According to HSE06, Cl on the S site in Mg₃SSe₂ (Cc, No. 9) (1/6 substitution) has a calculated widest gap near the Fermi level of 3.644 eV and a calculated gap between filled and empty levels of 0.000 eV. At the r²SCAN+rVV10 level, Ti on the Ga site in ScGa₂AlN₄ (Cmmm, No. 65) (1/8 substitution) shows a substitution energy of -2.64 eV. At the HSEsol level, the Sc₅SiSe₄(100) surface (I4/m, No. 87) (d_slab = 4.3 Å) shows a calculated band gap of 0.00 eV. According to r²SCAN+rVV10, Y₂Ni₄SnGe₃ (P4̄m2, No. 115) has a density of states within about 0.4 eV of the Fermi level of 0.531 states/eV per atom. According to TM, the MnPdAl₂(110) surface (P4/mmm, No. 123) (d_slab = 8.0 Å) (remark: doubtful: it includes the strain energy of another functional's geometry) has a surface energy of 2.07 J/m². According to OFR2, the HfPdSi(101̄0) surface (P6̄2m, No. 189) (d_slab = 18.9 Å) (remark: doubtful: it includes the strain energy of another functional's geometry) has a surface energy of 2.05 J/m². At the HSE06 level, Ga on the B site (site 3 of 4) in FeCo₂NiB₄ (Pm, No. 6) (1/16 substitution) shows a density of states within about 0.4 eV of the Fermi level of 0.103 states/eV per atom. At the HSE06 level, Ti on the Bi site in BiInO₃ (bismuth indate) (R3c, No. 161) (1/8 substitution) (remark: doubtful) shows a calculated widest gap near the Fermi level of 2.507 eV. According to r2SCAN, the Hf₃Ru₂Ni(110) surface (P4/mmm, No. 123) (d_slab = 11.3 Å) has a density of states within about 0.2 eV of the Fermi level of 0.701 states/eV per atom. According to PET-OMat-S (machine-learned potential), Co₄Pt₄Ni (I4/mmm, No. 139) (remark: without LO-TO splitting) has a top optical phonon of 232 cm⁻¹. At the HSE06 level, a neutral In monovacancy (site 2 of 4) in In₂PAs (Cc, No. 9) (calculated in a cell of 32 atoms) shows a calculated widest gap near the Fermi level of 0.786 eV and a calculated gap between filled and empty levels of 0.000 eV. At the BEEF-vdW level, Pt on the Rh site (site 1 of 3) in Ru₄Rh₃Co₅ (P3m1, No. 156) (16.7% Pt-doped) (remark: doubtful) shows a density of states within about 0.4 eV of the Fermi level of 1.189 states/eV per atom, a spin polarisation near the Fermi level of -8.08 %, a net spin moment of the cell of 14.58 μB and a largest spin moment on one atom of 1.838 μB. According to r2SCAN, a neutral Hf monovacancy (site 2 of 2) in Hf₃Rh₂NiInAl₂ (Cm, No. 8) (pure-element reservoirs, 27-atom supercell) has a defect formation energy of 3.48 eV. According to PBEsol, Zr5Fe4Co (P4/mmm) has a density of states within about 0.2 eV of the Fermi level of 0.676 states/eV per atom, a spin polarisation near the Fermi level of 33.04 % and a largest spin moment on one atom of 0.530 μB. According to HSE06, Hg substituting for In (site 3 of 5) in In8PAs7 (Amm2) (1 in 16) has a calculated widest gap near the Fermi level of 0.275 eV and a calculated gap between filled and empty levels of 0.000 eV. According to r2SCAN, BaRu₂O₈ (C2/m, No. 12) has an energy of formation of -1.27 eV per atom.